Calculated properties

Q: What does DFT (r2SCAN) give for ScMgPdAl in F-43m?
A: The electrons per atom (filled shells, Sc 3d) is 2.1, the band centre from the Fermi level (filled shells, Sc 3d) is -1.79 eV, the electrons per atom (filled shells, Pd 4d) is 9.3, the band centre from the Fermi level (filled shells, Pd 4d) is -3.59 eV, the electrons per atom (filled shells, Al 3p) is 3.0 and the band centre from the Fermi level (filled shells, Al 3p) is -2.55 eV.

Q: What does DFT (r2SCAN) give for Mg2Pt5Au in Pbam?
A: The electrons per atom (filled shells, Pt 5d) is 9.1, the band centre from the Fermi level (filled shells, Pt 5d) is -3.08 eV, the electrons per atom (filled shells, Au 5d) is 9.7 and the band centre from the Fermi level (filled shells, Au 5d) is -4.74 eV.